With rev-vdW-DF2, we obtain for Ti3VSi8 [No. 5] a N(E) within ~0.4 eV of EF of 0.385 states/eV per atom.
With HSE06, we obtain for ordered Hf0.25Zr0.5Ti0.25Si2 [No. 38] a N(E) within ~0.4 eV of EF of 0.213 states/eV per atom.
Calculations on the Au4Al(010) surface [No. 65] (14.6 Å thin film) with r²SCAN+SOC yield a N(E) within ~0.2 eV of EF of 0.355 states/eV per atom.
Calculations on neutral Pb on the Te site (Pb_Te) (next to 3 K, 1 Pb and 2 Zr) in K2PbZrTe4 [No. 10] (periodic cell with 32 atoms) with OFR2 yield a calculated widest band gap in the vicinity of the Fermi level of 0.438 eV and a calculated gap between the highest occupied and lowest unoccupied levels of 0.438 eV.